Calculated properties

orthorhombic GeS
functional: r2SCAN+rVV10
bulk modulus: 31 GPa
lab value: bulk modulus = 40.7 GPa (alpha-SnS type)